DFT results

Crystal & Case & Theory & Remark & Result \\
\hline
β-Si3N4(0001) with 6.0 NH2 and 6.0 NH per nm² & band of the rock of CH2 bonded to C and Ru (mixed with the rock of CH3 bonded to C; twist of CH2 bonded to C and Ru; one mode per cell) at the reacting site after the step Ru(dmbd)(CO)3 → Ru(dmbd)(CO)2* + CO (dmbd = 2,3-dimethylbutadiene), 1.5 nm² cell & DFT (PBEsol) & not checked against measurements; the product may have lower forms & infrared intensity (per cell, field normal to the surface) 1.7 km/mol \\
H–Si(100)(2×1) with one Si–H bond per dimer atom & band of the Hf-O stretch of O bonded to C and Hf (mixed with the O-C stretch of CH3 bonded to O; 2 modes per cell) at the reacting site after the step Si-H* + Hf(OMe)4 → Si-Hf(OMe)3* + MeOH, 1.2 nm² cell & DFT (PBEsol) & not checked against measurements; the product may have lower forms & infrared intensity (per cell, field normal to the surface) 3.1 km/mol \\
pristine Mo(110) & band of the rock of CH3 bonded to N (the highest in wavenumber of 4 such; one mode per cell) at the reacting site before the step NMe2* + H* → HNMe2 (earlier: HNMe2 dissociates at a bond to H), 1.1 nm² cell & r2SCAN+rVV10 & not checked against measurements & infrared intensity (per cell, field normal to the surface) 6.1 km/mol \\
otherwise clean Si0.75Ge0.25(001)-2×1 & band of the Si-H stretch of SiH bonded to three Si (one mode per cell) at the reacting site before the step Cl* + H* → HCl(g) (at the two atoms of one dimer (Si-Cl and Si-H)), 2.4 nm² cell & rev-vdW-DF2 & not checked against measurements & infrared intensity (per cell, field normal to the surface) 12 km/mol \\
α-cristobalite SiO$_{2}$(101) with a single-silanol density of 4.9 nm⁻² & band of the O-H stretch of weakly hydrogen-bonded OH bonded to Si (the 2nd highest in wavenumber of 3 such; 2 modes per cell) at the reacting site after the step O-H* + HfCp2Cl2 → O-Hf(C5H5)2Cl* + HCl, 1.6 nm² cell & rev-vdW-DF2 & not checked against measurements; the product may have lower forms & infrared intensity (per cell, field normal to the surface) 17 km/mol \\
pristine Ru(0001) & band of the bend of CH bonded to two C and two Ru (mixed with the bend of CH bonded to two C and Ru; C-C stretch of CH bonded to two C and Ru; the 2nd highest in wavenumber of 3 such; one mode per cell) at the reacting site after the step RuCp2 → C10H9Ru* + H* (RuCp2 dissociates at a C-H bond of a ring), 1.0 nm² cell & r2SCAN+rVV10 & not checked against measurements; the product may have lower forms & infrared intensity (per cell, field normal to the surface) 0.0 km/mol \\
amorphous InGaZnO$_{4}$ with a surface OH density of 6.9 nm⁻² & band of the O-H stretch of hydrogen-bonded OH bonded to Ga and In (one mode per cell) at the reacting site before the step O-H* + O-AlMe2* → (O)2AlMe* + CH4 (earlier: AlMe3 monomer binds at O-H and loses Me as CH4), 1.2 nm² cell & DFT (PBEsol) & not checked against measurements; one small patch, and a learned potential made the glass; rough, from few k-points & infrared intensity (per cell, summed over both in-plane directions) 2200 km/mol \\
Si$_{0.5}$Ge$_{0.5}$(100) with OH bonded to each dimer's Si and H bonded to its Ge, alternating from side to side along the dimer row & band of the symmetric Hf-N stretch of N bonded to two C and Hf (mixed with the rock of CH3 bonded to N; symmetric N-C stretch of CH3 bonded to N; one mode per cell) at the reacting site after the step O-H* + Hf(NMe2)4 → O-Hf(NMe2)3* + HNMe2, 1.2 nm² cell & r2SCAN+rVV10 & not checked against measurements; one random arrangement of the alloy; the product may have lower forms & infrared intensity (per cell, field normal to the surface) 2.8 km/mol \\
germanium (100)-(2×1) surface with one SH group and one hydrogen atom per dimer and the groups lined up on one side of the row & band of the Si-S stretch of S bonded to Ge and Si (one mode per cell) at the reacting site after the step S-H* + SiMe3(NMe2) → S-SiMe3* + HNMe2, 1.3 nm² cell & DFT (PBEsol) & not checked against measurements; the product may have lower forms & infrared intensity (per cell, field normal to the surface) 24 km/mol \\
hydroxyl-terminated α-Al$_{2}$O$_{3}$(0001) (15.3 μ-OH/nm²) & band of the O-H stretch of OH bonded to two Al (one mode per cell) at the reacting site after the step O-H* + (O)2HfCl2* → (O)3HfCl* + HCl (earlier: HfCl4 binds at O-H and loses Cl as HCl, then the grafted group loses Cl as HCl to another O-H), 1.4 nm² cell & r2SCAN+rVV10 & not checked against measurements; the product may have lower forms & infrared intensity (per cell, field normal to the surface) 15 km/mol \\
m-HfO$_{2}$(001), aminated, with bridging NH$_{2}$ and bridging OH densities of 3.8 and 3.8 per nm² respectively & band of the bend of NH bonded to two Hf and Mo (the lower in wavenumber of 2 such; one mode per cell) at the reacting site after the step N-H* + MoO2Cl2 → N-MoO2Cl* + HCl, 1.1 nm² cell & DFT (PBEsol) & not checked against measurements; the product may have lower forms & infrared intensity (per cell, field normal to the surface) 0.2 km/mol \\
hydroxylated hexagonal La2O3(0001), with 10.0 OH per nm² & band of the bend of OH bonded to three La (mixed with the bend of OH bonded to two La; the 3rd highest in wavenumber of 3 such; 5 modes per cell) at the reacting site before the step O-H* + MoO2Cl2 → O-MoO2Cl* + HCl, 1.2 nm² cell & DFT (PBEsol) & not checked against measurements; one of several forms of this termination; less sure, as it couples to atoms that were held & infrared intensity (per cell, field normal to the surface) 15 km/mol \\
bare Rh(111) & band of the skeletal bend at Ni bonded to three C and three Rh (mixed with the skeletal bend at C bonded to Ni and O; Rh-C stretch of C bonded to Ni, O and Rh; one mode per cell) at the reacting site after the step Ni(CO)4 → Ni(CO)3* + CO*, 1.0 nm² cell & r2SCAN+rVV10 & not checked against measurements; the product may have lower forms & infrared intensity (per cell, field normal to the surface) 0.0 km/mol \\
bare TiN(100) & band of the antisymmetric Hf-Cl stretch of Cl bonded to Hf and Ti (one mode per cell) at the reacting site after the step HfCl4 → HfCl3* + Cl*, 1.2 nm² cell & rev-vdW-DF2 & not checked against measurements; the product may have lower forms & infrared intensity (per cell, field normal to the surface) 0.2 km/mol \\